According to RPBE ΔSCF on r2SCAN+rVV10 geometries, a surface Cu atom (bonded to 9 Cu, and to O of the adsorbate; 0.1 Å above the adsorbate-free surface's top heavy atom; one of 6 alike) beside reacted O3 (split into O2 (on Cu) and O (on Cu)) on bare Cu(111) surface (coverage 1.14 per nm²) (remark: other products may be lower) has a core-level Cu 2p3/2 binding energy (from the Fermi level, calibrated to one measured line) of 932.44 eV and a core-level Cu 2p3/2 binding-energy shift (relative to the substrate's own line) of -0.37 eV.